{"compound": "Sn2Pb3Si3", "space_group": "Amm2", "system": "-1.5% biaxial strain parallel to (001)", "method": "r2SCAN meta-GGA", "a-axis length [Å]": 4.312, "cell length b [Å]": 8.818, "c [Å]": 12.94, "density ρ [g/cm³]": 6.365, "mean distance to the closest neighbouring atom [Å]": 2.669, "min. Pb–1NN distance [Å]": 2.642}